DFT results

| compound | symmetry | system | functional | remark | result |
|---|---|---|---|---|---|
| Mg5 S2 Te4 Zn1 | P3m1, No. 156 | +1.2% (0001) biaxial strain | HSE06 | - | lowest optical phonon frequency at Γ (imaginary shown as negative) 25.50 cm⁻¹ |
| cadmium indium nitride Cd$_{2}$InN | R-3m, No. 166 | - | SevenNet-l3i5 (machine-learned potential) | - | lowest optical phonon frequency at Γ (imaginary shown as negative) 41.22 cm⁻¹ |
| ordered Cs$_{0.5}$Rb$_{0.5}$LaO$_{2}$ | P-6m2, No. 187 | ε$_{biax}$ = +3% in the (0001) plane, all other strains zero | PBEsol | - | lowest optical phonon frequency at Γ (imaginary shown as negative) 30.12 cm⁻¹; mean electronic dielectric constant ε$_{∞}$ 4.021; n$_{∞}$ (orientational average) 2.005; birefringence n$_{∥}$ − n$_{⊥}$ relative to the optic axis -0.136 |
| intermetallic Mg$_{4}$RhPd$_{2}$Au | R-3m, No. 166 | uniaxial [0001] strain of +2%, laterally clamped | PBEsol | - | lowest optical phonon frequency at Γ (imaginary shown as negative) 76.20 cm⁻¹ |
| F4 La2 O2 Sr1 | I4/mmm, No. 139 | - | r²SCAN | - | lowest optical phonon frequency at Γ (imaginary shown as negative) 32.53 cm⁻¹; mean electronic dielectric constant ε$_{∞}$ 3.226; n$_{∞}$ (orientational average) 1.796; birefringence n$_{∥}$ − n$_{⊥}$ relative to the optic axis -0.040 |
| strontium copper oxide SrCu$_{2}$O$_{2}$ | I4$_{1}$/amd, No. 141 | -1% strain applied along the [001] axis | r2SCAN+D4 | - | lowest optical phonon frequency at Γ (imaginary shown as negative) 55.88 cm⁻¹; mean electronic dielectric constant ε$_{∞}$ 5.600; n$_{∞}$ (orientational average) 2.366; birefringence n$_{∥}$ − n$_{⊥}$ relative to the optic axis -0.060 |
| calcium cadmium gallium nitride CaCd$_{2}$Ga$_{2}$N$_{4}$ | Cm, No. 8 | - | PET-OMat-S (machine-learned potential) | - | lowest optical phonon frequency at Γ (imaginary shown as negative) 67.47 cm⁻¹ |
| intermetallic BaAuPb$_{3}$ | I4mm, No. 107 | using the BaAuIn$_{3}$ cell parameters | r²SCAN | - | lowest optical phonon frequency at Γ (imaginary shown as negative) 30.90 cm⁻¹ |
| intermetallic ScPd$_{4}$AlGa$_{2}$ | P4/mmm, No. 123 | - | MACE-MPA-0 (machine-learned potential) | doubtful: it relaxed to a cell whose proportions differ from the given one's by over 8% | lowest optical phonon frequency at Γ (imaginary shown as negative) 74.73 cm⁻¹ |
| platinum aluminum oxide PtAlO$_{2}$ | R-3m, No. 166 | - | PBEsol | - | lowest optical phonon frequency at Γ (imaginary shown as negative) 175.1 cm⁻¹ |
| Sn6SiC | P3m1 | +1.5% biaxial strain in the (0001) plane | r²SCAN | - | lowest optical phonon frequency at Γ (imaginary shown as negative) 29.46 cm⁻¹ |
| MgPb2SnTe4 | P2/m | - | PET-MAD-S 1.6 (machine-learned potential) | - | lowest optical phonon frequency at Γ (imaginary shown as negative) 29.42 cm⁻¹ |